zinc-blende CdTe (F-43m), In on Cd's site next to interstitial H, charge 0, C3v symmetry | RPBE at r²SCAN's lattice | H–In bond length at the defect (64-site supercell, single k-point): 1.791 Å